Q: What does GFN1-xTB (tight binding) give for Si4CGe3 (Amm2) (at 6 GPa)?
A: The theoretical band gap is 0.00 eV.

Q: What does mBJ give for rhombohedral ZnHgSn$_{2}$O$_{6}$ (R3, No. 146)?
A: The mean electron effective mass is 0.24 electron masses.